DFT-r2SCAN gives ScCo₆Sn₆ (P6/mmm) an average QTAIM atomic volume of Sc of 11.8 Å3, an average QTAIM atomic volume of Co of 13.3 Å3 and an average QTAIM atomic volume of Sn of 20.1 Å3.

r²SCAN+rVV10 predicts that In₃ThI₇ (Cm) has an average QTAIM atomic volume of In of 32.8 Å3, an average QTAIM atomic volume of Th of 23.3 Å3 and an average QTAIM atomic volume of I of 48.6 Å3.

DFT-r2SCAN gives Nb₄NiBi₂ (I4/mcm) an average QTAIM atomic volume of Nb of 16.6 Å3, an average QTAIM atomic volume of Ni of 13.3 Å3 and an average QTAIM atomic volume of Bi of 29.7 Å3.

r²SCAN+rVV10 predicts that RbPbMgCl6 (P-31c) has an average QTAIM atomic volume of Rb of 29.0 Å3, an average QTAIM atomic volume of Pb of 20.3 Å3, an average QTAIM atomic volume of Mg of 5.5 Å3 and an average QTAIM atomic volume of Cl of 34.6 Å3.

r²SCAN+rVV10 predicts that BaRu2Sb2 (I4/mmm) has an average QTAIM atomic volume of Ba of 26.4 Å3, an average QTAIM atomic volume of Ru of 20.9 Å3 and an average QTAIM atomic volume of Sb of 26.0 Å3.

DFT-r2SCAN gives MgNb₃Se₆ (P6₃22) an average QTAIM atomic volume of Mg of 5.9 Å3, an average QTAIM atomic volume of Nb of 14.4 Å3 and an average QTAIM atomic volume of Se of 27.6 Å3.

DFT-r2SCAN gives Pd₆AgAl (P4/mmm) an average QTAIM atomic volume of Pd of 16.3 Å3, an average QTAIM atomic volume of Ag of 15.1 Å3 and an average QTAIM atomic volume of Al of 6.8 Å3.

DFT-r2SCAN predicts that Y₂Pt₄AgAl₃ (P4̄m2) has an average QTAIM atomic volume of Y of 15.3 Å3, an average QTAIM atomic volume of Pt of 28.2 Å3, an average QTAIM atomic volume of Ag of 19.4 Å3 and an average QTAIM atomic volume of Al of 7.6 Å3.